{"formula": "ordered Ge0.875Si0.125", "sg": "Cm", "case": "+6.75% shear strain between [100] and [010]", "xc": "GGA-PBEsol", "calculated electronic band gap [eV]": 0.00}
{"formula": "ordered MgS0.5Te0.5", "sg": "P3m1", "xc": "evGW0@r²SCAN", "calculated electronic band gap [eV]": 3.27}